{"compound": "SiOCH, modeled as methylated amorphous SiO2 with 2.8 Si-CH3 and 1.4 OH per nm²", "system": "tetraisopropoxohafnium adsorbed, 1.45 nm² supercell, gas pressure 10 Pa", "method": "transition-state theory on r2SCAN+rVV10", "remark": "not checked against measurements; one patch of a glass that a learned potential made; the slab may have a lower form", "log10 of the equilibrium fractional coverage by the intact molecule, ignoring reactions (250 °C)": -5.5}
{"compound": "α-moly disilicide", "space_group": "I4/mmm, #139", "system": "(111)-oriented single crystal, current in the (111) plane at 90° to [1-10], completely diffuse boundary scattering at the surfaces", "method": "r2SCAN + a Boltzmann size-effect model", "remark": "not checked against measurements; its bulk resistivity comes from a calculation that missed its lab check", "thin-film resistivity at 295 K (5 nm thick) [μΩ cm]": 53.4, "thin-film resistivity at 295 K (10 nm thick) [μΩ cm]": 34.6, "thin-film resistivity at 295 K (20 nm thick) [μΩ cm]": 24.0}
{"compound": "gas-phase electron-impact dissociative ionization V(O)H3 + e⁻ → H⁺ + V(O)H2 + 2e⁻", "method": "CCSD(T)//ωB97X-D3(BJ)", "remark": "not checked against measurements; some of this molecule's thresholds have a large triples correction", "thermochemical threshold energy at 0 K [eV]": 15.87}
{"compound": "ScAl7N8", "space_group": "Cm", "system": "As on Al's site, an ordered alloy, on the 2a site with 4 N neighbours at a mean 1.91 Å", "method": "DD-RSH-CAM", "distance from the As atom to its nearest neighbour, N (charge +2) [Å]": 1.79, "displacement of the As atom from the lattice site (charge +2) [Å]": 0.01, "distance from the As atom to its nearest neighbour, N (charge 0) [Å]": 1.88, "displacement of the As atom from the lattice site (charge 0) [Å]": 0.07, "distance from the As atom to its nearest neighbour, N (charge -2) [Å]": 1.99, "displacement of the As atom from the lattice site (charge -2) [Å]": 0.49}
{"compound": "amorphous MoO3 with 4.1 × 10¹⁴ OH/cm² (model of Mo native oxide)", "system": "inhibitor layer of pyridine (bound by pyridine → C5H4N* + H*), 1.46 nm² periodic slab model", "method": "HSE06-D3(BJ)//r2SCAN+rVV10", "remark": "r2SCAN+rVV10 missed its lab check on layers' densities and losses; its electronic state is in doubt; not fully relaxed; one more molecule would fit; one patch of a glass that a learned potential made; sensitive to the site; some protons have moved; this layer may not form", "saturation coverage (until sites run out or further molecules gain over 1.0 eV less than the first) [molecules per nm²]": 2.0}
{"compound": "low-density amorphous InGaZnO4 (5.53 g/cm³)", "system": "O atom (bonded to 2 In and 1 Zn; 3.08 Å from the defect) at an O vacancy holding one H (charge -1; as H on metal; the missing O was bonded to 2 In and 1 Ga; nearest metals In at 1.4 Å, In at 2.1 Å, Ga at 2.7 Å, Ga at 3.2 Å and Zn at 3.2 Å)", "method": "LAK on r2SCAN geometries", "remark": "such values missed their lab check; a learned potential made the glass; it may ionize in a larger cell; metals trap two of the electrons, and in HSE06 such forms are almost never as stable as charge +1", "quadrupole coupling C_Q of ¹⁷O [MHz]": 4.55}
{"compound": "interstitial H in amorphous In-Zn oxide (In:Zn = 1:2)", "system": "mean over samples", "method": "HSE06 + transition-state theory with r2SCAN prefactors", "remark": "a learned potential made the glass; the activation energy is too high, to judge by measurements", "log10 of the defect's diffusivity in cm²/s (charge +1, at 100 °C)": -17.9, "log10 of the defect's diffusivity in cm²/s (charge +1, at 200 °C)": -14.3, "log10 of the defect's diffusivity in cm²/s (charge +1, at 300 °C)": -12.0, "log10 of the defect's diffusivity in cm²/s (charge +1, at 400 °C)": -10.4}
{"compound": "disordered RuO2 adlayer on Ru(0001) with surface OH coverage of 3.8 per nm² (model of native RuOx on Ru)", "system": "reaction Hf(NMe2)4 → C8H23HfN4* + H* (by C-H scission; Hf(NMe2)4 = tetrakis(dimethylamido)hafnium) at a full inhibitor layer of acetic acid (bound by AcOH + OH* → C2H3O2* + H2O; 3.8 per nm²), 1.57 nm² periodic slab model", "method": "rev-vdW-DF2//r2SCAN+rVV10", "remark": "not checked against measurements; a product has no bond to the surface, and might desorb; its electronic state is in doubt; one patch of a glass that a learned potential made", "reaction energy (from the separated reactants to the adsorbed products) [eV]": -0.57}
{"compound": "polar Pca2₁ HfO2 containing Gd on 6.25% of cation sites together with compensating O-site vacancies on 1.56% of O sites", "system": "relaxed lattice parameters and positions (zero stress), one Hf30Gd2O63 SQS, no configurational averaging", "method": "r2SCAN+rVV10", "remark": "not checked against measurements", "Hill bulk modulus [GPa]": 217, "Hill shear modulus [GPa]": 110}
{"compound": "bare Mo(110)", "system": "C atom (bonded to O and Mo, and to 3 Mo of the surface; C-O 1.25 Å, C-Mo 2.26 Å, C-surface Mo 2.07 to 2.62 Å) of intact adsorbed Mo(CO)6, coverage 0.89 per nm²", "method": "PBEsol ΔSCF on r2SCAN+rVV10 geometries", "remark": "its lab check passed, but had no case like this; partly dissociated, with a bond stretched by over 18%", "core-level C 1s binding energy (from the Fermi level, calibrated to one measured line) [eV]": 285.14}
{"compound": "NiSi", "space_group": "Pnma", "system": "interstitial Ni", "method": "RPBE + defect scattering theory", "remark": "not checked against measurements", "residual resistivity in the dilute limit (averaged over directions) [μΩ cm per at.%]": 3.82}
{"compound": "a-InGaZnO (In:Ga:Zn = 3:1:2)", "system": "O atom (neighbours In at 2.08 Å (which has 4 O), In at 2.17 Å (5 O), In at 2.33 Å (6 O), In at 2.35 Å (5 O); 2.71 Å from the defect) at an O vacancy holding one H (charge +1; as H on metal; the missing O was bonded to 3 In and 1 Ga; nearest metals In at 2.0 Å, In at 2.2 Å, In at 2.3 Å, Ga at 2.8 Å and Zn at 3.2 Å)", "method": "DFT-r2SCAN", "remark": "not checked against measurements; a learned potential made the glass; without the cell's charged background, about 0.2 eV higher per unit of positive charge; with the core hole its sign may differ", "initial-state O 1s binding-energy shift (relative to its element's mean in the defect-free film) [eV]": 0.16, "initial-state O 1s binding-energy shift (relative to the same atom without the defect) [eV]": 0.23}
{"compound": "otherwise H-covered 4H-SiC(000-1)", "system": "reaction SiHCl(g) → SiHCl* (addition to dangling bonds; the Si atom bridges the two sites) at two neighbouring top atoms (bare C and bare C), 0.98 nm² cell", "method": "RPBE//r2SCAN+rVV10", "remark": "not checked against measurements; one of the step's bonds has already formed", "adsorption energy before reaction (negative if bound) [eV]": -2.29}
{"compound": "substitutional F on the O site in amorphous In-Ga-O (In:Ga = 1:1)", "system": "O position with first-shell Ga at 1.82, 2.01 Å and In at 2.16, 2.20 Å in the undefected host, E_F at the CB minimum, (1/2)F2 and (1/2)O2 as energy references", "method": "HISS", "remark": "a learned potential made the glass; not checked against measurements; one site in one model", "formation energy (charge +1) [eV]": -0.46, "formation energy (charge -1) [eV]": 1.16}
{"compound": "a-In-Zn-O (cation ratio In:Zn = 1:1)", "system": "O atom (bonded to 3 In at 2.05 to 2.20 Å), pristine structure from quench run 2", "method": "DFT-r2SCAN", "remark": "such values missed their lab check; a learned potential made the glass", "quadrupole coupling C_Q of ¹⁷O [MHz]": 3.94, "field-gradient asymmetry η": 0.69}
{"compound": "tetragonal P4mm BaTiO3(001) ferroelectric capacitor with Pt(001) electrodes under short-circuit boundary conditions", "system": "17 cation planes thick, ending in TiO2, at -3% biaxial strain, fcc Pt strained to fit the film, abrupt single-domain model, planes counted from the interface that the polarization points away from", "method": "r2SCAN+rVV10", "remark": "not checked against measurements", "density of states at the Fermi level in cation plane 1 [per eV per cation]": 0.083, "density of states at the Fermi level in cation plane 2 [per eV per cation]": 0.0070, "density of states at the Fermi level in cation plane 3 [per eV per cation]": 0.0029, "density of states at the Fermi level in cation plane 4 [per eV per cation]": 7.8e-05, "density of states at the Fermi level in cation plane 5 [per eV per cation]": 9.2e-05, "density of states at the Fermi level in cation plane 6 [per eV per cation]": 1.6e-06}
{"compound": "one In atom on free-standing pristine monolayer 1H-WSe2", "method": "HSE06+rVV10 on r2SCAN+rVV10 geometries", "remark": "the same calculation in r2SCAN+rVV10 missed its lab check", "binding energy (at its deepest site, against the free atom, positive if bound) [eV]": 0.88, "energy relative to the free atom (at the transition state for passing through) [eV]": 4.33}
{"compound": "near-interfacial V_O in an amorphous ZrO2/SiO2 bilayer, both layers amorphous", "system": "1.2 Å into the amorphous ZrO2 from interface 1, total charge +1, reaction: H in the O vacancy → the vacancy + H on a nearby anion", "method": "HISS", "remark": "one path at one site in one model; an end point may not be fully relaxed; more than one step, with one saddle converged; not checked against measurements", "forward barrier [eV]": 2.84}
{"compound": "Ni adsorbed on free-standing single-layer h-BN", "method": "rev-vdW-DF2", "remark": "not checked against measurements", "binding energy of the free neutral atom to the sheet (positive if bound) [eV]": 1.14}
{"compound": "alpha-germanium", "system": "monovacancy (V_Ge), total magnetic moment 0 μB for q = 0 and 1 μB for q = -1", "method": "HISS", "remark": "the spin is unsure; from an extrapolated curve; such barriers missed their lab check, and real ones can be far lower", "classical capture barrier from the configuration-coordinate curves (electron capture at charge 0) [eV]": 0.83}
{"compound": "β-Si3N4(0001) with 6.0 OH and 6.0 NH per nm²", "system": "reaction C4H12NSi* + H2O → C4H13NOSi + H* at a full inhibitor layer of bis(dimethylamino)dimethylsilane (bound by SiMe2(NMe2)2 + H* → SiC4H12N* + C2H7N; 2.0 per nm²), 1.50 nm² cell", "method": "r2SCAN+rVV10", "remark": "the slab has a lower form", "lower bound on the transition state's imaginary frequency [cm-1]": 356, "zero-point correction to the transition-state energy (relative to the separated reactants) [eV]": 0.05}
{"compound": "N in place of one Al atom 5.5 Å below the Al-terminated γ-TiAl(110) surface", "system": "indices of the four-atom cell, N relaxes off the site", "method": "rev-vdW-DF2", "remark": "this method missed its lab check on pure metals", "substitution energy (N taken from gaseous NH3 minus 3/2 H2, Al returned to solid Al) [eV]": 0.68}
{"compound": "wurtzite AlN with Sc on 41.7% of the cation sites", "system": "(0001) film at 0% biaxial strain, one quasi-random Al28Sc20N48 cell", "method": "DFT (LDA)", "remark": "not checked against measurements", "lattice constant a [Å]": 3.302, "lattice constant c [Å]": 4.841}
{"compound": "4H-SiC (P63mc) at a substitutional As doping level of 7.6×10²⁰/cm³ (1.56% of Si lattice sites)", "system": "periodic array of neutral dopants, site beside 4 C (quasi-cubic), at the undoped r2SCAN lattice, site symmetry 3m", "method": "DFT-r2SCAN", "remark": "not checked against measurements; another form is close in energy, and other methods may prefer it", "lattice strain along c if the cell were freed [%]": 0.078, "lattice strain perpendicular to c if the cell were freed [%]": 0.070, "linear lattice strain per dopant density [Å³]": 0.96, "calculated change in the band gap from the dopants' lattice strain alone [eV]": 0.000}
{"compound": "the gas-phase reaction CH2CO → CH2 + CO", "method": "a collision-limit estimate on ωB97M(2)//PBE0-D3(BJ) with Lindemann falloff", "remark": "not checked against measurements; the products need a change of spin", "log10 of an upper bound on the rate constant in s⁻¹ (300 °C, in 100 Pa of N2)": -16.5}
{"compound": "NbPt3", "space_group": "Pmmn", "system": "r2SCAN structure, axes a < c < b", "method": "HSE06 + Boltzmann transport with a constant relaxation time", "remark": "the same calculation in r2SCAN missed its lab check on Hall coefficients for a constant mean free path; so anisotropic that a polycrystal's value can lie far from the mean", "ordinary weak-field Hall coefficient at 295 K (negative if electron-like) (field along a) [×10⁻¹⁰ m³/C]": 8.54, "ordinary weak-field Hall coefficient at 295 K (negative if electron-like) (field along b) [×10⁻¹⁰ m³/C]": 6.19, "ordinary weak-field Hall coefficient at 295 K (negative if electron-like) (field along c) [×10⁻¹⁰ m³/C]": 3.42, "ordinary weak-field Hall coefficient at 295 K (negative if electron-like) (averaged over directions) [×10⁻¹⁰ m³/C]": 6.05}
{"compound": "gas-phase reaction IrCp(CO)(NMe3) → IrCp(CO) + NMe3", "method": "ωB97M-V//PBE0-D3(BJ)", "remark": "not checked against measurements; a ground state's spin is unsure", "bond dissociation enthalpy at 298 K [kJ/mol]": 163.2, "Gibbs energy of reaction at 298 K and 1 bar [kJ/mol]": 107, "Gibbs energy of reaction at 500 K and 1 bar [kJ/mol]": 68, "Gibbs energy of reaction at 700 K and 1 bar [kJ/mol]": 29}
{"compound": "gaseous GaCl2(Me-amd)", "system": "name: dichloro(N,N'-dimethylacetamidinato)gallium", "method": "r2SCAN-D4//ωB97X-D3(BJ)", "remark": "not checked against measurements", "vertical ionization energy [eV]": 8.32, "adiabatic ionization energy [eV]": 7.99, "adiabatic electron affinity (the anion is rearranged) [eV]": 0.49, "anion vertical detachment energy (the anion is rearranged) [eV]": 3.00}
{"compound": "Ag in place of one Ru atom in the top plane of the Ru(0001) surface", "method": "BEEF-vdW on rescaled rev-vdW-DF2 geometries", "remark": "the same calculation in rev-vdW-DF2 missed its lab check on pure metals", "substitution energy (Ag taken from solid Ag, Ru returned to solid Ru) [eV]": 0.14, "segregation energy (from the like site 4.2 Å deep, negative if this site is favored) [eV]": -1.63}
{"compound": "first transition state in the aqueous cleavage of the P-O bond of PO(OH)2-OPO(OH)2 (a cluster model of phosphosilicate glass) by HF with H3O⁺", "system": "3 further explicit waters, etchant at 1 mol/L, its parts already together, associative path; at this point: P-F forms and 3 H transfers", "method": "ωB97M-V/SMD//B3LYP-D4", "P-O Wiberg bond order (bond to the leaving group)": 0.56, "intrinsic atomic orbital charge on the central P [e]": 2.25, "intrinsic atomic orbital charge on the leaving O [e]": -0.95, "P-F Wiberg bond order (forming bond)": 0.40}
{"compound": "cubic Y2O3", "space_group": "Ia-3", "system": "P on O's site, with the pure elements as reservoirs", "method": "DFT-HSE06", "remark": "not checked against measurements", "formation energy with Fermi level in mid gap [eV]": 6.48, "most stable charge with Fermi level in mid gap [e]": 1, "formation energy with Fermi level at valence band top (charge +1) [eV]": 3.65, "formation energy with Fermi level at valence band top (charge -1) [eV]": 10.59}
{"compound": "the Y adatom on Al/Y-terminated D019 Al3Y(10-10)", "system": "ideal cut, lowest-energy termination", "method": "RPBE", "remark": "not checked against measurements", "effective formation energy (against the bulk, stoichiometric crystal at 300 °C) [eV]": 1.46}